{"compound": "Li2Cu2In8As3PS8", "space_group": "Pm", "method": "PET-OMat-S (machine-learned potential)", "formation enthalpy [eV atom⁻¹]": -0.54}
{"compound": "Bi2S3O12", "space_group": "C2/c", "method": "GGA-PBEsol", "formation enthalpy [eV atom⁻¹]": -1.47, "expt.": "Bi2S3O12 (phase not stated): formation enthalpy = -2544.3 kJ/mol (298 K)"}
{"compound": "Cu2ZnPbS4", "space_group": "Pmn2_1", "method": "PET-OMAD-S (machine-learned potential)", "formation enthalpy [eV atom⁻¹]": -0.38}
{"compound": "Hf2PbC", "space_group": "P63/mmc", "method": "MACE-MPA-0 (machine-learned potential)", "formation enthalpy [eV atom⁻¹]": -0.68}
{"compound": "Zr3Ga3Al", "space_group": "C2/m", "method": "GGA-PBEsol", "formation enthalpy [eV atom⁻¹]": -0.65}
{"compound": "Sc4AgAuHgAl", "space_group": "C2/m", "method": "GGA-PBEsol", "formation enthalpy [eV atom⁻¹]": -0.53}
{"compound": "LiVSe2", "space_group": "R3m", "method": "r²SCAN+rVV10", "remark": "doubtful: it includes the strain energy of another functional's geometry", "formation enthalpy [eV atom⁻¹]": -1.05}
{"compound": "Sr4Hf4O11", "space_group": "Pmm2", "method": "r²SCAN+D3(BJ)-ATM", "remark": "doubtful: it includes the strain energy of another functional's geometry", "formation enthalpy [eV atom⁻¹]": -3.51}
{"compound": "Ti2Pt2GeSi", "space_group": "R3m", "method": "HSE06", "formation enthalpy [eV atom⁻¹]": -1.08}
{"compound": "Ga4GeSb2Te", "space_group": "I-42m", "method": "HSE06", "formation enthalpy [eV atom⁻¹]": -0.25}
{"compound": "CrFe2Rh", "space_group": "I4/mmm", "method": "PET-OMat-S (machine-learned potential)", "formation enthalpy [eV atom⁻¹]": -0.01}
{"compound": "TaTi2Cr3P3", "space_group": "Amm2", "method": "PET-OMat-S (machine-learned potential)", "formation enthalpy [eV atom⁻¹]": -0.89}
{"compound": "CsLiTlBi", "space_group": "R3m", "method": "r²SCAN+SOC", "remark": "doubtful: it includes the strain energy of another functional's geometry", "formation enthalpy [eV atom⁻¹]": -0.45}
{"compound": "ordered Mg0.5Cd0.5O", "space_group": "Pmmn", "method": "MACE-MPA-0 (machine-learned potential)", "formation enthalpy [eV atom⁻¹]": -1.93}
{"compound": "Cu2CdSiS2Te2", "space_group": "Fmm2", "method": "PET-OMat-S (machine-learned potential)", "formation enthalpy [eV atom⁻¹]": -0.30}
{"compound": "Ti6Ga2As", "space_group": "P-62m", "method": "HSE06", "remark": "doubtful: it includes the strain energy of another functional's geometry", "formation enthalpy [eV atom⁻¹]": -0.62}
{"compound": "SrMgZn", "space_group": "P4/nmm", "method": "r²SCAN+rVV10+SOC", "formation enthalpy [eV atom⁻¹]": -0.16}
{"compound": "WNi3", "space_group": "P6_3/mmc", "method": "r²SCAN+rVV10", "remark": "doubtful: it includes the strain energy of another functional's geometry", "formation enthalpy [eV atom⁻¹]": 0.02}
{"compound": "W6Mo", "space_group": "Fmmm", "method": "vdW-DF3-opt2", "remark": "doubtful: it includes the strain energy of another functional's geometry", "formation enthalpy [eV atom⁻¹]": 0.00}
{"compound": "BiSbP2Te6", "space_group": "Cm", "method": "r²SCAN+D3(BJ)", "formation enthalpy [eV atom⁻¹]": 0.02}
{"compound": "NaCNS", "space_group": "Pnma", "method": "r²SCAN+D3(BJ)", "formation enthalpy [eV atom⁻¹]": -0.51, "expt.": "formation enthalpy = -175 kJ/mol, or -0.453 eV/atom (298 K)"}
{"compound": "SrLa4Ag5", "space_group": "P4/mmm", "method": "GGA-PBEsol", "formation enthalpy [eV atom⁻¹]": -0.23}
{"compound": "WMoCrC3", "space_group": "P3m1", "method": "GGA-PBEsol", "formation enthalpy [eV atom⁻¹]": -0.15}
{"compound": "Hf6AlAs2", "space_group": "P-62m", "method": "LDA", "remark": "doubtful: it includes the strain energy of another functional's geometry", "formation enthalpy [eV atom⁻¹]": -0.65}
{"compound": "LaYMg2Cd4", "space_group": "P4/mmm", "method": "HSE06", "formation enthalpy [eV atom⁻¹]": -0.36}
{"compound": "LaY2Fe4Ni5", "space_group": "C2", "method": "GGA-PBEsol", "formation enthalpy [eV atom⁻¹]": -0.18}
{"compound": "monoclinic lithium zirconium oxide", "space_group": "C2/c", "method": "vdW-DF-cx", "formation enthalpy [eV atom⁻¹]": -3.02, "expt.": "formation enthalpy = -1760.2 kJ/mol (298.15 K)"}
{"compound": "ordered Mn3Ge0.5Sn0.25Si0.25", "space_group": "Fm-3", "method": "SevenNet-0 (machine-learned potential)", "formation enthalpy [eV atom⁻¹]": -0.07}
{"compound": "GaAlO3", "space_group": "R3c", "method": "MACE-MPA-0 (machine-learned potential)", "formation enthalpy [eV atom⁻¹]": -2.58}
{"compound": "Bi2In3SbTe9", "space_group": "Cm", "system": "2D slab, 1 monolayer", "method": "rVV10", "formation enthalpy [eV atom⁻¹]": -0.12}
{"compound": "ordered Hf0.6Zr0.4SSe", "space_group": "Cm", "method": "r²SCAN+D3(BJ)", "formation enthalpy [eV atom⁻¹]": -1.72}
{"compound": "MoCu", "space_group": "P4/mmm", "method": "r²SCAN", "formation enthalpy [eV atom⁻¹]": 0.25}